Computed values

r2SCAN gives Li3Pd2Ga4 (P-3m1) an E_form of -0.54 eV/atom. r2SCAN+rVV10 predicts that orthorhombic TaSc2FeS6 (Cmc2_1) has a D_calc of 4.43 g/cm3, a formation energy ΔE_cp relative to the most competing phases of 70 meV per atom and an atomisation energy per atom of 5.54 eV/atom. r2SCAN+rVV10 predicts that LuVBi2 (P4/nmm) (remark: the magnetic order is undecided) has a total magnetic moment per atom of 0.00 μB per atom. r2SCAN gives cubic Ni3CoFe4 (Im-3m) a total magnetic moment per atom of 2.04 μB per atom. r2SCAN predicts that tetragonal NiTh4C2N2(001) surface (I4/mmm) (NM calculation) has an E_vac − E_F of 2.05 eV. r2SCAN+U predicts that AuHfTiO5 (Cmmm) has an E_form of -2.68 eV/atom. r2SCAN+rVV10 predicts that a (311) slab of cubic NiTe2 (nickel ditelluride) (Fd-3m) (NM calculation) has a surface energy per unit area of 0.60 J/m^2. r2SCAN+rVV10 gives defect chalcopyrite cadmium gallium selenide (I-4) a D_calc of 5.28 g/cm3, a formation energy ΔE_cp relative to the most competing phases of -18 meV per atom and an atomisation energy per atom of 3.33 eV/atom. Experiment gives CdGa2Se4 (I-4) a density of 5.32 g/cm³ (defect chalcopyrite). r2SCAN predicts that trigonal CoFeMn (P-3m1) has a maximum atomic magnetic moment μ_max of 3.33 Bohr magnetons, a spontaneous magnetization of 0.00 T, an absolute DOS spin polarization at E_F of 0.00 % and an energy of the lowest non-ferromagnetic order relative to the ferromagnetic state of -11 meV per magnetic atom. r2SCAN predicts that GeIr2O6 (P21/c) has a total magnetic moment per atom of 0.00 μB per atom. r2SCAN+rVV10 predicts that Al2TiTe5 (P-1) has an E_form of -0.61 eV/atom. HSE06 predicts that tetragonal ordered Hg0.5Cd0.5Ge0.5Si0.5P2 (I-4) has a calculated E_g (direct) of 1.78 eV.